First-principles data

formula; space group; functional; formation energy [eV/atom]
Al3AuFe2; P4/mmm, No. 123; r2SCAN; -0.24